Computed values

At the rev-vdW-DF2//r²SCAN+rVV10 level, Mn(EtCp)2 adsorbed on α-cristobalite SiO2(101) with 4.9 single silanols per nm² (molecular adsorption, coverage 0.61 nm⁻²) (remark: the same calculation in r2SCAN+rVV10 missed its lab check) shows an adsorption energy (negative if bound) of -0.82 eV.

At the ωB97M-V//r²SCAN+rVV10 level, CHF3* on hexagonal La2O3(0001) hydroxylated to 10.0 OH per nm² (molecular adsorption, coverage 0.83 nm⁻²) (remark: not checked against measurements; one of several forms of this termination; the surface is metastable, as it has a lower form) shows an adsorption energy (negative if bound) of -0.45 eV.

According to ωB97M-V//r²SCAN+rVV10, (3-aminopropyl)triethoxysilane adsorbed on amorphous Al2O3 with 7.2 OH per nm² (molecular adsorption, coverage 0.45 nm⁻²) (remark: not checked against measurements; one small patch, and a learned potential made the glass; the surface is metastable, as it has a lower form) has an adsorption energy (negative if bound) of -2.42 eV.

At the r²SCAN+rVV10 level, AlMe2Cl adsorbed on amorphous Si2N2O with 1.7 NH2, 3.4 OH and 3.4 NH per nm² (molecular adsorption, coverage 0.85 nm⁻²) (remark: not checked against measurements; one small patch, and a learned potential made the glass; counts from the monomer, though the vapour can be largely dimers; the surface is metastable, as it has a lower form) shows an adsorption energy (negative if bound) of -1.64 eV.

According to rev-vdW-DF2, Mo((CH3)3CN)2(N(CH3)2)2 adsorbed on Mo(110) precovered with 3.4 C2H5 per nm² (periodic surface cell of 1.75 square nanometres) (remark: this method missed its lab check on clean surfaces; the layer rearranges into a higher form than its reference, and a lower one may exist) has an adsorption energy (negative if bound) of -2.28 eV and a change in adsorption energy from the clean surface (positive if weaker) of 2.40 eV.

At the RPBE level, NO over Ru(0001) partly covered by a (2×2) O adlayer of one-quarter monolayer in hcp threefold hollows (molecular adsorption, coverage 0.99 nm⁻²) (remark: not checked against measurements) shows an adsorption energy (negative if bound) of -2.21 eV.

At the ωB97M-V//r²SCAN+rVV10 level, MoO2Cl2 bound to hydroxylated bixbyite-phase Y2O3(111), areal density of bridging OH 3.1/nm² (molecular adsorption, coverage 0.52 nm⁻²) (remark: not checked against measurements; at best metastable, as a reacted form is lower in r2SCAN+rVV10) shows an adsorption energy (negative if bound) of -2.91 eV.

At the RPBE-D3//r²SCAN+rVV10 level, AlMe3 adsorbed on hydroxylated wurtzite ZnO(10-10), with 3.0 terminal OH, 3.0 bridging OH and 3.0 H2O per nm² (molecular adsorption, coverage 0.75 nm⁻²) (remark: not checked against measurements; counts from the monomer, though the vapour can be largely dimers; a bond of the surface opens) shows an adsorption energy (negative if bound) of -1.47 eV.